AlGaP2 (P-4m2) was studied in revPBE+D3 (remark: doubtful: it includes the strain energy of another functional's geometry), where its ΔE_mix vs. F4̄3m AlP and F4̄3m GaP equals 1.858 meV per atom.